DFT results

Calculations on Ac4Ir2Cl (R-3m) with r2SCAN+D4 yield a density of 9.26 g/cm³, an energy above competing phases of 13 meV/atom and a states at Fermi level of 0.55 per eV per atom.
Calculations on Li₇VN₄ (lithium nitridovanadate) (P4̄3m, cubic) with r2SCAN meta-GGA yield a density of 2.36 g/cm³ and a cohesive energy of 3.77 eV/atom. When Li7VN4 (fluorite superstructure, P-43n) is measured, the density is 2.33 g/cm³ (X-ray diffraction).
With r2SCAN+rVV10, we obtain for Sc₃Ni₂Ir (P3̄m1, trigonal) a density of 7.76 g/cm³, an energy above competing phases of 3 meV/atom, a cohesive energy of 5.70 eV/atom and a states at Fermi level of 0.57 per eV per atom.
With r2SCAN+rVV10, we obtain for hexagonal cadmium(II) telluride a density of 5.75 g/cm³, an energy above competing phases of -285 meV/atom and a cohesive energy of 2.43 eV/atom. In the lab, CdTe (P63mc) shows a density of 5.9 g/cm³ (wurtzite, 300 K). In the lab, CdTe (β, F-43m) shows a cohesive energy of 2.08 eV per atom (298 K).
With r2SCAN meta-GGA, we obtain for Ho₃GaS₆ (Cmc2₁, orthorhombic) a density of 5.59 g/cm³ and an energy above competing phases of -6 meV/atom.
With r2SCAN+rVV10, we obtain for Al₂Te₅ (I4/m, tetragonal) a density of 5.16 g/cm³, an energy above competing phases of -9 meV/atom and a cohesive energy of 3.24 eV/atom.
With r2SCAN meta-GGA, we obtain for Cu₉Si (Cmmm, orthorhombic) a density of 8.66 g/cm³, an energy above competing phases of 20 meV/atom, a cohesive energy of 3.99 eV/atom and a states at Fermi level of 0.29 per eV per atom.
With r2SCAN meta-GGA, we obtain for Y2NiS (Cmcm) a density of 5.34 g/cm³, an energy above competing phases of 11 meV/atom, a cohesive energy of 5.29 eV/atom and a states at Fermi level of 0.65 per eV per atom.
With r2SCAN meta-GGA, we obtain for Pd₁₃Hg₃ (Amm2, orthorhombic) a density of 13.01 g/cm³, an energy above competing phases of 26 meV/atom, a cohesive energy of 3.52 eV/atom and a states at Fermi level of 1.07 per eV per atom.
With r2SCAN meta-GGA, we obtain for CuZnF₅ (P2₁/c, monoclinic) a density of 4.61 g/cm³, an energy above competing phases of 42 meV/atom and a cohesive energy of 3.41 eV/atom.
Calculations on Pd₂Be (I4/mmm, tetragonal) with r2SCAN meta-GGA yield a density of 9.92 g/cm³, an energy above competing phases of -14 meV/atom, a cohesive energy of 4.50 eV/atom and a states at Fermi level of 0.30 per eV per atom.
Calculations on Na₂Ga₂GeS₆ (Fdd2, orthorhombic) with r2SCAN meta-GGA yield a density of 2.86 g/cm³, an energy above competing phases of -28 meV/atom and a cohesive energy of 3.64 eV/atom. In experiments on Na2Ga2GeS6 (Fdd2), the density is 2.944 g/cm³ (orthorhombic, calculated from X-ray cell).
Calculations on Ti₂Ni₂₁B₆ (Fm3̄m, cubic) with r2SCAN meta-GGA yield a density of 8.26 g/cm³, an energy above competing phases of -4 meV/atom, a cohesive energy of 5.33 eV/atom and a states at Fermi level of 0.68 per eV per atom.
With r2SCAN+rVV10, we obtain for Ba₂TiS₄ (Pnma, orthorhombic) a density of 3.92 g/cm³, an energy above competing phases of -5 meV/atom and a cohesive energy of 5.24 eV/atom.
With r2SCAN+rVV10, we obtain for As₁₆S₁₇ (P2, monoclinic) a density of 3.34 g/cm³, an energy above competing phases of 23 meV/atom and a cohesive energy of 3.21 eV/atom.
With r2SCAN+rVV10, we obtain for Li₆CdPb (R3̄m, rhombohedral) a density of 4.12 g/cm³, an energy above competing phases of 20 meV/atom, a cohesive energy of 2.04 eV/atom and a states at Fermi level of 0.33 per eV per atom.
With r2SCAN meta-GGA, we obtain for Hf₂TaN₄ (Fd3̄m, cubic) a density of 11.09 g/cm³, an energy above competing phases of 104 meV/atom, a cohesive energy of 7.29 eV/atom and a states at Fermi level of 0.39 per eV per atom.
Calculations on Rb₃As (trirubidium arsenide) (P6₃/mmc, hexagonal) with optB86b-vdW yield a density of 3.28 g/cm³, an energy above competing phases of -60 meV/atom and a states at Fermi level of 0.06 per eV per atom.
With r2SCAN meta-GGA, we obtain for Sc5Ir4Si10 (P4/mbm) a density of 6.80 g/cm³, an energy above competing phases of -10 meV/atom, a cohesive energy of 5.91 eV/atom and a states at Fermi level of 0.37 per eV per atom.
Calculations on mackinawite (iron monosulfide) (P4/nmm, tetragonal) with r2SCAN+rVV10 yield a density of 3.97 g/cm³, an energy above competing phases of -32 meV/atom and a cohesive energy of 4.53 eV/atom. Measurements on it find a density of 4.3 g/cm³ (mackinawite, natural mineral, minor Ni, calculated from X-ray cell). Measurements on FeS (NiAs type, P63/mmc) find a cohesive energy of 4.14 eV per atom.
With r2SCAN meta-GGA, we obtain for Ti₇Nb₈FeC₁₆ (P1̄, triclinic) (non-spin-polarized) a density of 6.49 g/cm³, a cohesive energy of 7.28 eV/atom and a states at Fermi level of 0.282 per eV per atom.
With r2SCAN meta-GGA, we obtain for V₂O₃(SO₄)₂ (C2/c, monoclinic) a density of 3.04 g/cm³, an energy above competing phases of 6 meV/atom and a cohesive energy of 4.95 eV/atom.
Calculations on AlB2-type CaGa₂ with r2SCAN meta-GGA yield a density of 4.35 g/cm³, an energy above competing phases of 20 meV/atom, a cohesive energy of 3.17 eV/atom and a states at Fermi level of 0.45 per eV per atom.
Calculations on CuCd2GaSe4 (I-4) with r2SCAN+rVV10 yield a density of 5.66 g/cm³, an energy above competing phases of 9 meV/atom and a cohesive energy of 3.21 eV/atom.
With r2SCAN+rVV10, we obtain for VAl₃₁Bi₁₆Sb₁₆ (C2, monoclinic) a density of 5.26 g/cm³, an energy above competing phases of 55 meV/atom and a cohesive energy of 3.31 eV/atom.
With r2SCAN meta-GGA, we obtain for Heusler AgAuZn₂ a density of 11.66 g/cm³, an energy above competing phases of -5 meV/atom, a cohesive energy of 2.47 eV/atom and a states at Fermi level of 0.23 per eV per atom.
With r2SCAN meta-GGA, we obtain for ordered Mg₀.₇₅Cd₀.₂₅Se (P4̄3m, cubic) a density of 3.87 g/cm³, an energy above competing phases of 5 meV/atom and a cohesive energy of 3.33 eV/atom.
With r2SCAN meta-GGA, we obtain for LiZnGe (P6̄m2, hexagonal) a density of 4.99 g/cm³, an energy above competing phases of -7 meV/atom, a cohesive energy of 2.58 eV/atom and a states at Fermi level of 0.16 per eV per atom.
Calculations on Ag₈H (Fm3̄m, cubic) (non-spin-polarized) with r2SCAN meta-GGA yield a density of 10.11 g/cm³, a cohesive energy of 2.72 eV/atom and a states at Fermi level of 0.25 per eV per atom.
Calculations on Mg₆CdHf(BO₃)₆ (R3̄, rhombohedral) with r2SCAN meta-GGA yield a density of 3.69 g/cm³, an energy above competing phases of 100 meV/atom and a cohesive energy of 6.05 eV/atom.
With r2SCAN meta-GGA, we obtain for SrZnAl (Pnma, orthorhombic) a density of 4.13 g/cm³, an energy above competing phases of 20 meV/atom, a cohesive energy of 2.55 eV/atom and a states at Fermi level of 0.59 per eV per atom.
Calculations on MgAlAsTe (R3m, rhombohedral) with r2SCAN+rVV10 yield a density of 3.87 g/cm³, an energy above competing phases of 125 meV/atom and a cohesive energy of 3.47 eV/atom.